Computed values

When interstitial As (As_i) in beta-gallium oxide (space group C2/m, monoclinic) (charge state +5) is calculated with DFT (PBEsol), the on-site force constant of As along the softest direction is 29.5 eV/Å², the on-site IFC of As (intermediate axis) is 30.2 eV/Å² and the on-site force constant of As along the stiffest direction is 41.2 eV/Å².